Simulation summary

compound & symmetry & system & method & remark & result \\
\hline
CaMgGa$_2$ & No. 123 & Ag at the Mg position (AgMg), sublattice concentration 1/8 & r2SCAN+D3(BJ)-ATM & - & substitution energy 0.61 eV \\
A-type Y2O3 & P-3m1 & N substituting for O (6-fold site), 1 in 18 & r2SCAN+D3(BJ) & - & net spin moment of the cell 1 μB \\
La4PdPt3P2As2O4 & Fmm2 & - & DFT-HSE06 & doubtful: it includes the strain energy of another functional's geometry & energy of formation -2.06 eV per atom \\
Y$_3$InO & No. 221 & - & WC & - & density of states within about 0.4 eV of the Fermi level 0.617 states/eV per atom \\
Ti$_5$WZn$_2$ (100) surface & No. 139 & thickness t = 4.5 Å & HISS & - & work function 4.30 eV \\
Pd$_4$CuSn (010) surface & No. 12 & thickness t = 4.3 Å & SOGGA & doubtful: it includes the strain energy of another functional's geometry & surface energy 1.88 J/m² \\
Y$_3$AlSe$_2$ & - & (001) film, slab thickness of about 13 Å, indexed in the ordered cell, Y atoms nearest the surface replaced with La & DFT-PBEsol & - & theoretical band gap 0.00 eV \\
RuFeSi (100) surface & No. 63 & thickness t = 3.8 Å & rVV10+SOC & doubtful & density of states within about 0.2 eV of the Fermi level 1.219 states/eV per atom \\
Zr$_5$AlC$_2$ & No. 187 & neutral vacancy on the Al sublattice (VAl), 32 atoms per supercell, pure elements as reference & DFT-HSE06 & doubtful: it includes the strain energy of another functional's geometry & defect formation energy 2.80 eV \\
Li$_2$AlGaSeTe$_3$ & No. 1 & - & AM05 & doubtful & mean electron mass 0.56 electron masses \\
Mg4Ag5Sn & P4/mmm & - & PET-MAD-S 1.6 (machine-learned potential) & - & volume 18.7 Å³ per atom \\
ordered Mg$_{0.5}$Zn$_{0.5}$Ni$_2$ & No. 216 & Ag at the Zn position (AgZn), sublattice concentration 1/4 & SG4 & - & substitution energy 0.34 eV \\
UFeSi (010) surface & No. 62 & thickness t = 3.8 Å & DFT-PBEsol & - & density of states within about 0.2 eV of the Fermi level 1.529 states/eV per atom \\
AgBS$_2$ & - & (100) film, slab thickness of about 13 Å, indexed in the ordered cell, S atoms nearest the surface replaced with Se & DFT-HSE06 & - & electron affinity 3.95 eV \\
In$_5$As$_3$S$_3$ & No. 6 & Cd at the In position (CdIn) (next to 4 As), sublattice concentration 1/15 & DFT (LDA) & doubtful: it includes the strain energy of another functional's geometry & substitution energy 0.85 eV \\
FrLiPo (100) surface & No. 129 & thickness t = 15.4 Å & DFT-HSE06 & - & theoretical band gap 1.85 eV \\
Ga$_2$SiSe & No. 122 & - & DFT-HSE06 & - & theoretical widest gap near the Fermi level 1.818 eV; theoretical gap between filled and empty levels 1.818 eV \\
CuIn$_2$Se$_3$Cl & No. 1 & - & RS-DDH & - & theoretical widest gap near the Fermi level 1.749 eV; theoretical gap between filled and empty levels 1.749 eV \\
ordered Ta$_{0.5}$Nb$_{0.5}$Sn$_2$ & No. 97 & - & DFT-r2SCAN & - & volume 22.4 Å³ per atom \\
In5GaP4As2 & P-4m2 & neutral In vacancy (next to 4 As), 24-atom cell, from the pure elements & PET-MAD-S 1.6 (machine-learned potential) & - & defect formation energy 3.74 eV \\
Sr$_2$OsO$_6$ & No. 147 & Na at the Sr position (NaSr), sublattice concentration 1/6 & WC & - & net spin moment of the cell 1 μB; largest spin moment on one atom 0.177 μB \\
AgAuPdSn (11$\bar{2}$0) surface & No. 156 & thickness t = 9.2 Å & HSE03 & - & work function 4.43 eV \\
K$_3$Cu$_3$P$_2$ & No. 166 & neutral vacancy on the Cu sublattice (VCu), supercell size: 32 atoms & DFT-r2SCAN & - & net spin moment of the cell 0.999 μB; largest spin moment on one atom 0.139 μB \\
Pd$_8$Sn (110) surface & No. 139 & thickness t = 11.7 Å & DFT-r2SCAN & - & mean distance to the nearest neighbour 2.761 Å; distance between the film's outermost nuclei 9.819 Å; shortest distance between two atoms 2.741 Å \\